First-principles data

According to PBEsol on r²SCAN geometries, solute Li atoms in TaN in No. 187 (chemical-potential range limited by precipitation of the pure elements or by vacancies forming spontaneously, without other compounds as competing phases) (remark: not checked against measurements; a structure wasn't relaxed in its final electronic state) has an activation energy for interstitial diffusion at equilibrium under Ta-rich conditions, referenced to the most stable site of 6.33 eV and an activation energy for interstitial diffusion at equilibrium under N-rich conditions, referenced to the most stable site of 9.00 eV. At the RPBE on r²SCAN geometries level, solute Al atoms in TiSi in No. 62 (chemical-potential range limited by precipitation of the pure elements or by vacancies forming spontaneously, without other compounds as competing phases) (remark: not checked against measurements) shows an activation energy for interstitial diffusion at equilibrium under Ti-rich conditions, referenced to the most stable site of 6.71 eV and an activation energy for interstitial diffusion at equilibrium under Si-rich conditions, referenced to the most stable site of 5.23 eV.